First-principles data

Compound & Symmetry & Method & Result \\
\hline
AuCuS4 & P2/c, monoclinic & r2SCAN & effective hole mass along a direction tilted 15° from the normal to the b–c plane 0.37 m_e; hole effective mass at 15° from the c axis 0.65 m_e; hole effective mass along the b axis 0.84 m_e \\
vanadium disulfide (VS2) & P-6m2, hexagonal & r²SCAN+rVV10 & maximum local spin magnetic moment μ_spin within a sphere 0.92 μB \\
TiLiF4 & Cmmm, orthorhombic & HSE06 & theoretical Eg^dir 3.70 eV \\
Y2Mg2In & R-3m & r2SCAN & principal component of the electric field gradient at the yttrium site -3.52 ×10²¹ V/m²; EFG asymmetry parameter η at the Y site 0.00; principal component of the electric field gradient at the magnesium site 0.76 ×10²¹ V/m²; EFG asymmetry parameter η at the Mg site 0.00; modulus of the magnesium nuclear quadrupole coupling e²Qq/h 3.65 MHz; highest Mg NQR frequency 1.09 MHz \\